{"compound": "Fr2NaAsBr6", "space_group": "Fm-3m, No. 225", "method": "GAM", "remark": "doubtful: it includes the strain energy of another functional's geometry", "formation energy from the elements [eV/atom]": -1.24}
{"compound": "Ba4ZrTa2RuO12", "space_group": "R-3m, No. 166", "method": "r2SCAN", "formation energy from the elements [eV/atom]": -3.08}
{"compound": "ScHfAg4", "space_group": "P4/mmm, No. 123", "method": "HSE06", "remark": "doubtful: it includes the strain energy of another functional's geometry", "formation energy from the elements [eV/atom]": -0.15}
{"compound": "TiRh2Si", "space_group": "I4/mmm, No. 139", "method": "r²SCAN+SOC", "remark": "doubtful: it includes the strain energy of another functional's geometry", "formation energy from the elements [eV/atom]": -0.95}
{"compound": "NbMoN", "space_group": "P4/nmm, No. 129", "method": "PBEsol", "formation energy from the elements [eV/atom]": -0.91}
{"compound": "CrMoCN", "space_group": "P3m1", "method": "HSE06", "remark": "doubtful: it includes the strain energy of another functional's geometry", "formation energy from the elements [eV/atom]": 0.05}
{"compound": "Zr2Rh2Au", "space_group": "P4/mbm, No. 127", "method": "PBEsol", "formation energy from the elements [eV/atom]": -0.71}
{"compound": "BaCa2Ni3Sn3Ge6", "space_group": "Fmm2", "method": "PBEsol", "formation energy from the elements [eV/atom]": -0.45}
{"compound": "NbI5", "space_group": "P21/c, No. 14", "method": "rev-vdW-DF2", "remark": "doubtful: it includes the strain energy of another functional's geometry", "formation energy from the elements [eV/atom]": -0.80, "expt.": "NbI5 (phase not stated): formation enthalpy = -268.6 kJ/mol (298 K)"}
{"compound": "Zr2NbBi", "space_group": "P4/mmm", "method": "r²SCAN+SOC", "remark": "doubtful: it includes the strain energy of another functional's geometry", "formation energy from the elements [eV/atom]": -0.23}
{"compound": "SnGe", "space_group": "P63mc, No. 186", "method": "r2SCAN", "formation energy from the elements [eV/atom]": 0.05}
{"compound": "Zn4Cd6SeSTe8", "space_group": "P1, No. 1", "method": "PET-MAD-S 1.6 (machine-learned potential)", "formation energy from the elements [eV/atom]": -0.62}
{"compound": "Ni12AlSi3", "space_group": "P4/mmm", "method": "HSE06", "formation energy from the elements [eV/atom]": -0.39}
{"compound": "ScInTe3", "space_group": "Cmc21", "method": "r2SCAN", "remark": "doubtful: it includes the strain energy of another functional's geometry", "formation energy from the elements [eV/atom]": -0.94}
{"compound": "La2SbTe3", "space_group": "P4/nmm, No. 129", "method": "r²SCAN+SOC", "remark": "doubtful: it includes the strain energy of another functional's geometry", "formation energy from the elements [eV/atom]": -1.55}
{"compound": "MgSc2Ir", "space_group": "Fm-3m, No. 225", "method": "r2SCAN", "formation energy from the elements [eV/atom]": -0.63}
{"compound": "Sc2BiSbO8", "space_group": "Cmmm, No. 65", "method": "HSE06", "formation energy from the elements [eV/atom]": -2.20}
{"compound": "InSb2Te4", "space_group": "R-3m, No. 166", "method": "MACE-MPA-0 (machine-learned potential)", "remark": "doubtful: it includes the strain energy of another functional's geometry", "formation energy from the elements [eV/atom]": -0.20}
{"compound": "SnHg3Se4", "space_group": "I-42m", "method": "HSE06", "remark": "doubtful: it includes the strain energy of another functional's geometry", "formation energy from the elements [eV/atom]": -0.25}
{"compound": "InAuCuBi", "space_group": "P3m1, No. 156", "method": "r²SCAN+SOC", "remark": "doubtful: it includes the strain energy of another functional's geometry", "formation energy from the elements [eV/atom]": -0.05}
{"compound": "V3W2Mo3", "space_group": "Immm, No. 71", "method": "N12", "remark": "doubtful: it includes the strain energy of another functional's geometry", "formation energy from the elements [eV/atom]": -0.09}
{"compound": "ZrTiPd", "space_group": "I4mm, No. 107", "method": "optPBE-vdW", "remark": "doubtful: it includes the strain energy of another functional's geometry", "formation energy from the elements [eV/atom]": -0.45}
{"compound": "Mg2ZnS2Se", "space_group": "Cmc21, No. 36", "method": "LDA", "formation energy from the elements [eV/atom]": -1.22}
{"compound": "BaAuNiSn2", "space_group": "P4/nmm", "method": "SevenNet-l3i5 (machine-learned potential)", "formation energy from the elements [eV/atom]": -0.52}
{"compound": "NaLiMgCoF6", "space_group": "R3", "method": "r²SCAN+rVV10", "remark": "doubtful: it includes the strain energy of another functional's geometry", "formation energy from the elements [eV/atom]": -3.10}
{"compound": "Cd4Si3GeP4As4", "space_group": "P1, No. 1", "method": "LAK", "remark": "doubtful: it includes the strain energy of another functional's geometry", "formation energy from the elements [eV/atom]": -0.22}
{"compound": "KRuO3", "space_group": "P21/c", "method": "PBEsol", "remark": "doubtful: the cell isn't fully relaxed", "formation energy from the elements [eV/atom]": -1.24}
{"compound": "CaIrGa6", "space_group": "P4/mmm, No. 123", "method": "PBEsol", "formation energy from the elements [eV/atom]": -0.40}
{"compound": "ZrTiV2N4", "space_group": "R-3m, No. 166", "method": "PBEsol", "formation energy from the elements [eV/atom]": -1.48}
{"compound": "PtNiAl3", "space_group": "P21/m", "method": "HSE06", "remark": "doubtful: it includes the strain energy of another functional's geometry", "formation energy from the elements [eV/atom]": -0.91}
{"compound": "ZnCd3Ga2N2O4", "space_group": "P1, No. 1", "method": "r2SCAN", "formation energy from the elements [eV/atom]": -1.09}
{"compound": "Zr5TiN6", "space_group": "P-6, No. 174", "method": "MS0", "formation energy from the elements [eV/atom]": -1.49}